Calculated properties

Compound  Space group  Theory  Remark  Maximum zone-center phonon frequency (no LO-TO splitting) [1/cm]
Co$_8$RhIr  No. 156  SevenNet-0 (machine-learned potential)  without LO-TO splitting  322
Sc$_3$PtNi$_2$  No. 123  PBEsol  without LO-TO splitting  266
MnIr$_2$Al$_4$  No. 166  MACE-MPA-0 (machine-learned potential)  without LO-TO splitting  349
C$_2$H$_2$N$_2$S  No. 62  MACE-MPA-0+D3(BJ) (machine-learned potential)  without LO-TO splitting  3333
C6H4ClBi3  P-1  PET-MAD-S 1.6+D3(BJ) (machine-learned potential)  without LO-TO splitting  3148
NiAgAl$_5$  No. 160  PET-OMat-S (machine-learned potential)  without LO-TO splitting  338
Mo$_8$Ru  No. 139  SevenNet-0 (machine-learned potential)  without LO-TO splitting  194
Ba$_2$WAlO$_6$  No. 225  PBEsol  without LO-TO splitting  776